Calculated properties

* Sc5Al4 (C2/m): r2SCAN meta-GGA mean atomic volume 22 Å³/atom
* SnRh₃Ti₂ (P3̄m1): r2SCAN meta-GGA bare plasma frequency ω_pl 2.36 eV, v_F,rms 2.19 ×10⁵ m/s, ρλ 20.8 ×10⁻¹⁶ Ω m², ω_p,min 2.21 eV, largest principal plasma frequency 2.63 eV, ρλ product along the best axis 16.3 ×10⁻¹⁶ Ω m²